Mo(110)-(2×1)-O (θ = 1/2, 3-fold hollow sites), surface Mo atom (bonded to 2 O and 10 Mo, and to F of the adsorbate; 1.1 Å below the adsorbate-free surface's top heavy atom) beside reacted SiF4 (split into F3Si (on O) and F (on Mo)), at a coverage of 0.89/nm²
functional: RPBE ΔSCF on r²SCAN+rVV10 geometries
remark: its lab check passed, but had no case like this; other products may be lower
BE(Mo 3d5/2) relative to the Fermi edge with single-line experimental calibration: 228.31 eV
Mo 3d5/2 binding energy shift relative to the substrate peak: 0.41 eV